Calculated properties

the intermediate in the aqueous cleavage of the Si-C bond of SiF3-CH2CH2SiH3 (a cluster model of SiC or SiCO) by F⁻ (3 further explicit waters, etchant at 1 mol/L, associative path; at this point: adduct) was studied in B3LYP-D4/C-PCM, where its interatomic distance r(Si-C) for the bond to the departing group equals 1.904 angstrom, its Si–O distance to the incoming group equals 2.074 angstrom and its angle between the newly bound group and the leaving group at the reaction center equals 179 °.